Simulation summary

Task: estimate the ωB97M-V/SMD//B3LYP-D4 result for HF₂⁻ attack on a GeF₃-SnH₃ cluster representing GeSn with Ge–Sn bond rupture in aqueous medium (3 extra explicit H2O, [etchant] = 1 M, associative pathway) (remark: this method missed its lab check; B3LYP-D4 and ωB97M-V disagree, so the saddle may be misplaced).
Answer: Gibbs energy barrier at 25 °C (largest rise from the reactants or any minimum reached first) 115.2 kJ/mol, log10 of the Eyring rate per bond in s⁻¹ (25 °C, 1 mol/L of etchant) -7.4 and log10 of the second-order Eyring rate constant per bond in L mol⁻¹ s⁻¹ (25 °C, dilute limit) -7.4

Q: What does PBE0-D3(BJ)/SMD//B3LYP-D4 give for the aqueous cleavage of the Si-O bond of Si(OSi(OH)3)2(OH)-OSi(OH)3 (a cluster model of SiO2) by OH⁻ (3 extra explicit H2O, [etchant] = 1 M, associative pathway) (remark: this method missed its lab check)?
A: The Gibbs energy barrier at 25 °C (largest rise from the reactants or any minimum reached first) is 73.8 kJ/mol and the log10 of the Eyring rate per bond in s⁻¹ (25 °C, 1 mol/L of etchant) is -0.1.

Q: What does DLPNO-CCSD(T)/CBS//B3LYP-D4 plus ωB97M-V/SMD solvation give for the aqueous cleavage of the Ga-As bond of Ga(OH)2(H2O)-AsH2 (a cluster model of GaAs) by OH⁻ (3 further explicit waters, etchant at 1 mol/L, hydrolysis) (remark: this method missed its lab check; the metal has fewer neighbors than in many solids, so may react far more easily than its film; the metal may hold too few waters; ωB97M-V's barriers on metals are below measured ones)?
A: The Gibbs energy barrier at 25 °C (largest rise from the reactants or any minimum reached first) is 88.5 kJ/mol and the log10 of the Eyring rate per bond in s⁻¹ (25 °C, 1 mol/L of etchant) is -2.7.

Task: estimate the LC-ωPBE-D3(BJ)/SMD//B3LYP-D4 result for the aqueous cleavage of the Si-O bond of Si(CH=CH2)(OH)2-OSiH3 (a cluster model of a low-k film or a silane's monolayer) by water (helped by H3PO4) (3 additional explicit H₂O, etchant at 1 mol L⁻¹, alternative pathway (direct, no adduct) rather than the lowest found) (remark: this method missed its lab check).
Answer: Gibbs energy barrier at 25 °C (largest rise from the reactants or any minimum reached first) 91.2 kJ/mol

Q: What does ωB97M-V/SMD//B3LYP-D4 give for HF attack on a GeCl₃-OGeH₃ cluster representing GeO₂ with Ge–O bond rupture in aqueous medium (3 extra explicit H2O, [etchant] = 1 M, associative pathway) (remark: this method missed its lab check)?
A: The Gibbs energy barrier at 25 °C (largest rise from the reactants or any minimum reached first) is 42.9 kJ/mol, the log10 of the Eyring rate per bond in s⁻¹ (25 °C, 1 mol/L of etchant) is 5.3 and the log10 of the second-order Eyring rate constant per bond in L mol⁻¹ s⁻¹ (25 °C, dilute limit) is 5.3.

Q: What does ωB97M-V/C-PCM//B3LYP-D4 give for HF attack on a Si(OH)F₂-OSiH₃ cluster representing SiO₂ with Si–O bond rupture in aqueous medium (3 extra explicit H2O, [etchant] = 1 M, associative pathway) (remark: this method missed its lab check)?
A: The Gibbs energy barrier at 25 °C (largest rise from the reactants or any minimum reached first) is 42.0 kJ/mol and the log10 of the Eyring rate per bond in s⁻¹ (25 °C, 1 mol/L of etchant) is 5.4.

Task: estimate the LC-ωPBE-D3(BJ)/SMD//B3LYP-D4 result for the oxidation of the Ge–Si bond in the SiGe cluster model Ge(SiH₃)₂F-SiH₃ by H₂O₂ in aqueous solution (+3 explicit H₂O, c(etchant) = 1 mol/L, stepwise oxidation, alternative to the most favorable path found) (remark: this method missed its lab check; ωB97M-V's barriers for Ge and SiGe are far above those from measured etch rates).
Answer: Gibbs energy barrier at 25 °C (largest rise from the reactants or any minimum reached first) 139.6 kJ/mol

Q: What does LC-ωPBE-D3(BJ)/SMD//B3LYP-D4 give for the aqueous cleavage of the Sn-O bond of Sn(OH)3-OSi(OH)3 (a cluster model of a silicate of Sn) by HF with H3O⁺ (3 further explicit waters, etchant at 1 mol/L, its parts already together, a path on which the metal first binds the new group) (remark: this method missed its lab check; the metal has fewer neighbors than in many solids, so may react far more easily than its film; the metal may hold too few waters; ωB97M-V's barriers on metals are below measured ones; forms with a further bridge, which can be much lower, were left out)?
A: The Gibbs energy barrier at 25 °C (largest rise from the reactants or any minimum reached first) is 70.0 kJ/mol and the log10 of the Eyring rate per bond in s⁻¹ (25 °C, 1 mol/L of preassociated etchant) is 0.5.

Task: estimate the ωB97M-V/SMD//B3LYP-D4 result for the acidic hydrolysis of the SiC or SiCO cluster model Si(OH)₃-CH₂SiH₃ at its Si–C bond by H₃O⁺ in the aqueous phase (2 additional explicit water molecules, 1 M etchant, dissociative pathway) (remark: this method missed its lab check; probably too high, as the hydronium must stay beside the bond).
Answer: Gibbs energy barrier at 25 °C (largest rise from the reactants or any minimum reached first) 150.6 kJ/mol, log10 of the Eyring rate per bond in s⁻¹ (25 °C, 1 mol/L of etchant) -13.6 and log10 of the second-order Eyring rate constant per bond in L mol⁻¹ s⁻¹ (25 °C, dilute limit) -13.6

Task: estimate the PBE0-D3(BJ)/SMD//B3LYP-D4 result for Si nitride Si-N bond cleavage by HF₂⁻ (Si(NHSiH₃)₂(NH₂)-NH₂ cluster, aqueous phase) (3 extra explicit H2O, [etchant] = 1 M, associative pathway) (remark: this method missed its lab check; ωB97M-V's Si-N barriers are far below those from measured etch rates).
Answer: Gibbs energy barrier at 25 °C (largest rise from the reactants or any minimum reached first) 37.9 kJ/mol and log10 of the Eyring rate per bond in s⁻¹ (25 °C, 1 mol/L of etchant) 6.1

Task: estimate the r²SCAN-D4/SMD//B3LYP-D4 result for aqueous Si–N bond cleavage in Si(NHSiH₃)₃-NH₂ (Si3N4 cluster model) by H2O with the assistance of H₂SO₄ (1 M pre-complexed etchant, +3 explicit H2O, associative route) (remark: this method missed its lab check; ωB97M-V's Si-N barriers are far below those from measured etch rates).
Answer: Gibbs energy barrier at 25 °C (largest rise from the reactants or any minimum reached first) 37.3 kJ/mol and log10 of the Eyring rate per bond in s⁻¹ (25 °C, 1 mol/L of preassociated etchant) 6.3

Task: estimate the PBE0-D3(BJ)/SMD//B3LYP-D4 result for F⁻-assisted hydrolysis of the Si–O bond in Si(OH)₃-OSi(OH)₃ (SiO₂ cluster model) in aqueous solution (3 extra explicit H2O, [etchant] = 1 M, associative pathway) (remark: this method missed its lab check).
Answer: Gibbs energy barrier at 25 °C (largest rise from the reactants or any minimum reached first) 72.0 kJ/mol and log10 of the Eyring rate per bond in s⁻¹ (25 °C, 1 mol/L of etchant) 0.2

Task: estimate the LC-ωPBE-D3(BJ)/SMD//B3LYP-D4 result for Ge–Si bond scission in aqueous Ge(SiH₃)(OH)₂-SiH₃, a molecular model of SiGe, by H2O with the aid of HF (microsolvated by 3 additional H2O, c(etchant) = 1 mol/L, direct path without an adduct) (remark: this method missed its lab check; ωB97M-V's barriers for Ge and SiGe are far above those from measured etch rates).
Answer: Gibbs energy barrier at 25 °C (largest rise from the reactants or any minimum reached first) 172.7 kJ/mol and log10 of the Eyring rate per bond in s⁻¹ (25 °C, 1 mol/L of etchant) -17.5

Task: estimate the PBE0-D3(BJ)/SMD//B3LYP-D4 result for the aqueous oxidation of the Ge-Si bond of Ge(SiH3)(OH)2-SiH3 (a cluster model of SiGe) by HOCl (3 further explicit waters, etchant at 1 mol/L, multistep oxidation) (remark: this method missed its lab check; ωB97M-V's barriers for Ge and SiGe are far above those from measured etch rates).
Answer: Gibbs energy barrier at 25 °C (largest rise from the reactants or any minimum reached first) 57.0 kJ/mol and log10 of the Eyring rate per bond in s⁻¹ (25 °C, 1 mol/L of etchant) 2.8

Q: What does r²SCAN-D4/SMD//B3LYP-D4 give for Si-Si bond scission by OH⁻(aq) across the SiH-Si dimer of the H-passivated Si9 cage cut from Si(100) to model silicon (3 extra explicit H2O, [etchant] = 1 M, associative pathway) (remark: this method missed its lab check)?
A: The Gibbs energy barrier at 25 °C (largest rise from the reactants or any minimum reached first) is 48.5 kJ/mol and the log10 of the Eyring rate per bond in s⁻¹ (25 °C, 1 mol/L of etchant) is 4.3.

Q: What does DLPNO-CCSD(T)/CBS//B3LYP-D4 plus ωB97M-V/SMD solvation give for the aqueous cleavage of the Si-Si bond of Si(SiH3)F2-SiH3 (a cluster model of silicon) by HF with HCl (3 further explicit waters, etchant at 1 mol/L, its parts already together, associative path) (remark: this method missed its lab check)?
A: The Gibbs energy barrier at 25 °C (largest rise from the reactants or any minimum reached first) is 112.8 kJ/mol and the log10 of the Eyring rate per bond in s⁻¹ (25 °C, 1 mol/L of preassociated etchant) is -7.0.

Q: What does LC-ωPBE-D3(BJ)/SMD//B3LYP-D4 give for the aqueous-phase reaction of HF plus H₃PO₄ with the low-k SiCOH model cluster Si(CH₃)₃–OSiH₃ that breaks the Si–O bond (1 M pre-complexed etchant, +3 explicit H2O, direct reaction, no adduct formed) (remark: this method missed its lab check)?
A: The Gibbs energy barrier at 25 °C (largest rise from the reactants or any minimum reached first) is 99.5 kJ/mol and the log10 of the Eyring rate per bond in s⁻¹ (25 °C, 1 mol/L of preassociated etchant) is -4.6.

Task: estimate the LC-ωPBE-D3(BJ)/SMD//B3LYP-D4 result for aqueous-phase oxidation by peroxyacetic acid of the Si-Si bond in silicon modeled as a Si(SiH₃)(OH)₂-SiH₃ cluster (with 3 extra water molecules treated explicitly, 1 mol L⁻¹ etchant, oxidation via a multistep mechanism) (remark: this method missed its lab check).
Answer: Gibbs energy barrier at 25 °C (largest rise from the reactants or any minimum reached first) 94.9 kJ/mol and log10 of the Eyring rate per bond in s⁻¹ (25 °C, 1 mol/L of etchant) -3.8

Q: What does ωB97M-V/SMD//B3LYP-D4 give for Si nitride Si-N bond cleavage by F⁻ (Si(NHSiH₃)(OH)₂-NHSiH₃ cluster, water as solvent) (3 extra explicit H2O, [etchant] = 1 M, associative pathway) (remark: this method missed its lab check; ωB97M-V's Si-N barriers are far below those from measured etch rates)?
A: The Gibbs energy barrier at 25 °C (largest rise from the reactants or any minimum reached first) is 64.8 kJ/mol, the log10 of the Eyring rate per bond in s⁻¹ (25 °C, 1 mol/L of etchant) is 1.4 and the log10 of the second-order Eyring rate constant per bond in L mol⁻¹ s⁻¹ (25 °C, dilute limit) is 1.4.

Task: estimate the ωB97M-V/SMD//B3LYP-D4 result for Si nitride Si-N bond cleavage by OH⁻ (SiF₃-NHSiH₃ cluster, aqueous phase) (3 extra explicit H2O, [etchant] = 1 M, associative alternative to the lowest pathway found) (remark: this method missed its lab check; ωB97M-V's Si-N barriers are far below those from measured etch rates).
Answer: Gibbs energy barrier at 25 °C (largest rise from the reactants or any minimum reached first) 68.0 kJ/mol

Task: estimate the DLPNO-CCSD(T)/CBS//B3LYP-D4 plus ωB97M-V/SMD solvation result for H₃PO₄ attack on a Si(OH)₂F-OSiH₃ cluster representing SiO₂ with Si–O bond rupture in aqueous medium (3 extra explicit H2O, [etchant] = 1 M, associative alternative to the lowest pathway found) (remark: this method missed its lab check).
Answer: Gibbs energy barrier at 25 °C (largest rise from the reactants or any minimum reached first) 86.0 kJ/mol

Q: What does r²SCAN-D4/SMD//B3LYP-D4 give for the hydrolytic cleavage of the Si–O bond in aqueous Si(OH)₃-OH (alt. to lowest path found, associative mechanism, pure H₂O, 3 additional explicit H₂O) (remark: this method missed its lab check)?
A: The Gibbs energy barrier at 25 °C (largest rise from the reactants or any minimum reached first) is 80.0 kJ/mol.

Task: estimate the DLPNO-CCSD(T)/CBS//B3LYP-D4 plus ωB97M-V/SMD solvation result for the aqueous cleavage of the Si-Si bond of Si(SiH3)F2-SiH3 (a cluster model of silicon) by water (helped by HF) (3 further explicit waters, etchant at 1 mol/L, associative path) (remark: this method missed its lab check).
Answer: Gibbs energy barrier at 25 °C (largest rise from the reactants or any minimum reached first) 111.1 kJ/mol and log10 of the Eyring rate per bond in s⁻¹ (25 °C, 1 mol/L of etchant) -6.7

Q: What does PBE0-D3(BJ)/SMD//B3LYP-D4 give for the splitting of the Si–Si linkage in Si(SiH₃)₂(OH)-SiH₃ (a molecular model of silicon) by the combined action of HF and H₃O⁺ in water (1 M pre-complexed etchant, +3 explicit H2O, associative route) (remark: this method missed its lab check)?
A: The Gibbs energy barrier at 25 °C (largest rise from the reactants or any minimum reached first) is 126.0 kJ/mol and the log10 of the Eyring rate per bond in s⁻¹ (25 °C, 1 mol/L of preassociated etchant) is -9.3.